Simulation summary

1. MnCoNi6 in R-3m: PBE density of states within about 0.2 eV of the Fermi level 1.292 states/eV per atom, spin polarisation near the Fermi level -48.92 %, largest spin moment on one atom 3.258 μB
2. fluorite-type LuH$_{2}$, (110) plane strained biaxially by -0.75%: r2SCAN density of states within about 0.2 eV of the Fermi level 0.180 states/eV per atom, mean Fermi velocity 7.717 10⁵ m/s, energy relative to the unstrained cell 0.810 meV/atom, mean in-plane stress, positive in tension -1.698 GPa
3. η-Cu2In in P63/mmc: r2SCAN density of states within about 0.2 eV of the Fermi level 0.200 states/eV per atom
4. orthorhombic MgZrH$_{3}$ in Cmcm, orthorhombic: PBEsol density of states within about 0.2 eV of the Fermi level 0.266 states/eV per atom